Simulation summary

Formula & System & Theory & Remark & Result \\
\hline
amorphous InGaZnO4 (cooled at 3 K/ps) & O atom (bonded to 2 In and 1 Ga at 1.84 to 2.19 Å), defect-free, quenched sample 4 & r²SCAN with semicore states & such values missed their lab check; a learned potential made the glass & ¹⁷O quadrupolar coupling constant C_Q 4.31 MHz \\
amorphous In-Ga-Zn oxide (In:Ga:Zn = 10:1:1) & O atom (bonded to 2 In and 1 Ga; 2.82 Å from the defect) at an O vacancy holding one H (charge +1; as H on metal; the missing O was bonded to 3 In; nearest metals In at 1.9 Å, In at 2.2 Å, In at 2.8 Å, In at 3.3 Å and In at 3.6 Å) & LAK on r²SCAN geometries & such values missed their lab check; a learned potential made the glass & ¹⁷O quadrupolar coupling constant C_Q 4.84 MHz \\
amorphous In-Ga-Zn-O (In:Ga:Zn = 2:1:1) & O atom (bonded to 1 In and 2 Ga at 1.84 to 2.06 Å), sample 3, generated by quenching, no defect introduced & LAK on r²SCAN geometries & such values missed their lab check; a learned potential made the glass & ¹⁷O quadrupolar coupling constant C_Q 4.80 MHz \\
amorphous In-Zn mixed oxide with a molar In-to-Zn ratio of 1:1 & O atom (bonded to 2 In and 2 Zn at 2.00 to 2.29 Å), sample 4, generated by quenching, no defect introduced & r2SCAN & such values missed their lab check; a learned potential made the glass & ¹⁷O quadrupolar coupling constant C_Q -2.56 MHz; electric field gradient asymmetry parameter 0.74 \\